DFT results

Task: estimate the ωB97M-V/SMD//B3LYP-D4 result for the intermediate in the aqueous cleavage of the Ge-Si bond of GeH2(OH)-SiH3 (a cluster model of SiGe) by water (3 further explicit waters, in pure water, direct path with no adduct; at this point: with the bond broken and a new group on the center).
Answer: intrinsic atomic orbital charge on the central Ge 1.17 e and intrinsic atomic orbital charge on the leaving Si -0.25 e

Task: estimate the LAK ΔSCF on r²SCAN geometries result for an O atom (neighbours Ga at 1.81 Å (which has 4 O), In at 2.14 Å (5 O), In at 2.60 Å (6 O); 2.55 Å from the defect) at interstitial H (charge -1; as H on metal; nearest metals Ga at 1.6 Å, In at 2.1 Å, In at 2.7 Å, Zn at 3.3 Å and In at 3.4 Å) in amorphous InGaZnO4 (remark: not checked against measurements; a learned potential made the glass; usually not the lowest form at this charge; without the cell's charged background, about 0.2 eV higher per unit of positive charge).
Answer: core-level O 1s binding-energy shift (relative to its element's mean in the defect-free film) -0.85 eV

Q: What does PBEsol ΔSCF on r²SCAN+rVV10 geometries give for a surface Si atom (bonded to O and 2 Si, and to O of the adsorbate; 1.4 Å below the adsorbate-free surface's top heavy atom) beside reacted MeSO3H (split into CH4O2S (with no bond to the surface) and O (on Si)) on Si(100)-(2×1), with one OH and one H on each dimer, and every OH on the same side of the row (coverage 0.85 per nm²) (remark: its lab check passed, but had no case like this; other products may be lower)?
A: The core-level Si 2p3/2 binding energy (from the vacuum level of the adsorbate-free surface, calibrated to one measured line) is 105.22 eV and the core-level Si 2p3/2 binding-energy shift (relative to the substrate's own line) is 1.51 eV.

Task: estimate the ωB97M-V//ωB97X-D3(BJ) result for the gas-phase dissociative electron attachment e⁻ + Zn(OH)(iPr-amd) → Zn(OH) + iPr-amd⁻ (iPr-amd: N,N'-diisopropylacetamidinato) (remark: not checked against measurements).
Answer: thermochemical threshold energy at 0 K 1.84 eV

Task: estimate the r²SCAN+rVV10 result for a slab model of the monoclinic Hf0.5Zr0.5O2 (010) surface (P21/c, free-standing, 6 cation layers) (cations ordered in alternating Hf and Zr planes, 1 NH3 per surface, in-plane cell area 27 Å²) (remark: not checked against measurements; sensitive to the arrangement of H).
Answer: mean bond length in cation layer 1 (counted from the face with the higher vacuum level) 2.135 Å, mean bond length in cation layer 2 (counted from the face with the higher vacuum level) 2.133 Å, mean bond length in cation layer 3 (counted from the face with the higher vacuum level) 2.136 Å, mean bond length in cation layer 4 (counted from the face with the higher vacuum level) 2.135 Å, mean bond length in cation layer 5 (counted from the face with the higher vacuum level) 2.133 Å and mean bond length in cation layer 6 (counted from the face with the higher vacuum level) 2.136 Å

Task: estimate the B2GP-PLYP-D3(BJ)//ωB97X-D3(BJ) result for the gas-phase ion-pair formation e⁻ + BeBr → Be⁺ + Br⁻ + e⁻ (remark: not checked against measurements).
Answer: thermochemical threshold energy at 0 K 8.98 eV

Q: What does RPBE//r²SCAN+rVV10 give for the reaction In* + 3 F* + SiBr4(g) → In vacancy + InF2Br(g) + SiFBr3(g) at a top In atom (originally bonded to 6 F) on InF3 (01-12) (lateral cell area of 1.17 nm²) (remark: r2SCAN+rVV10 missed its lab check on which materials etch)?
A: The overall reaction energy per atom removed is 2.05 eV.

Q: What does HISS give for hydrogen interstitial defect in amorphous In-Ga-Zn oxide of metal composition In:Ga:Zn = 1:3:6 (S1 (154-atom structural model)) (remark: a learned potential made the glass; the activation energy is too high, to judge by measurements)?
A: The long-range migration barrier from the deepest site (charge +1) is 1.40 eV.